germanium monosulfide (100) (Pnma) on calcium dialuminate (100) (C2/c) was studied in r2SCAN+rVV10 with HSE06 band edges, where its valence band step from CaAl4O7 to GeS equals 3.34 eV and its conduction band step from CaAl4O7 to GeS equals -0.855 eV. aluminum nitride (11-20) (P63mc) on AlGa3N4(010) (Cm) [wurtzite (11-20)] was studied in r2SCAN+rVV10 with HSE06 band edges, where its valence band step from AlGa3N4 to AlN equals -0.638 eV and its conduction band step from AlGa3N4 to AlN equals 1.27 eV. Within r2SCAN+rVV10 with HSE06 band edges, cadmium tin phosphide (110) (I-42d) on lanthanum indate (100) (Pnma) is found to have a valence band step from LaInO3 to CdSnP2 of 2.11 eV and a conduction band step from LaInO3 to CdSnP2 of -1.04 eV. dicalcium silicide (001) (Pnma) on CaGeN2(110) (I-42d) was studied in r2SCAN+rVV10 with HSE06 band edges, where its valence band step from CaGeN2 to Ca2Si equals 1.67 eV and its conduction band step from CaGeN2 to Ca2Si equals -1.66 eV. Within r2SCAN+rVV10 with HSE06 band edges, P42/mnm ZnF2(100) on P42/mnm MgF2(110), fit 4 is found to have a valence band step from MgF2 to ZnF2 of 0.628 eV and a conduction band step from MgF2 to ZnF2 of -2.85 eV. Within r2SCAN+rVV10 with HSE06 band edges, Cmc21 Ge2ON2(100) on Immm Li2PdO2(011) is found to have a valence band step from Li2PdO2 to Ge2ON2 of -1.31 eV and a conduction band step from Li2PdO2 to Ge2ON2 of -0.0944 eV. Within r2SCAN+rVV10 with HSE06 band edges, germanium monosulfide (100) (Pnma) on silver orthosilicate (101) (P42/n) is found to have a valence band step from Ag4SiO4 to GeS of 0.746 eV and a conduction band step from Ag4SiO4 to GeS of 0.637 eV. argon(100) (Fm-3m) on barium germanate (001) (P212121) was studied in r2SCAN+rVV10 with HSE06 band edges, where its valence band step from BaGeO3 to Ar equals -4.40 eV and its conduction band step from BaGeO3 to Ar equals 0.511 eV. Within r2SCAN+rVV10 with HSE06 band edges, Fm-3m LiBr(100) on P63mc GaN(11-20) is found to have a valence band step from GaN to LiBr of -1.31 eV and a conduction band step from GaN to LiBr of 1.62 eV. Within r2SCAN+rVV10 with HSE06 band edges, alumina(0001) (R-3c) on iridium trifluoride (0001) (R-3c) is found to have a valence band step from IrF3 to Al2O3 of -1.06 eV and a conduction band step from IrF3 to Al2O3 of 3.91 eV. Within r2SCAN+rVV10 with HSE06 band edges, lithium fluoride (100) (Fm-3m) on gallium arsenide (100) (F-43m) is found to have a valence band step from GaAs to LiF of -5.87 eV and a conduction band step from GaAs to LiF of 4.68 eV. Within r2SCAN+rVV10 with HSE06 band edges, magnesium aluminate (100) (Fd-3m) on strontium titanate (110) (Pm-3m), coincidence cell 3 is found to have a valence band step from SrTiO3 to MgAl2O4 of -0.949 eV and a conduction band step from SrTiO3 to MgAl2O4 of 2.99 eV.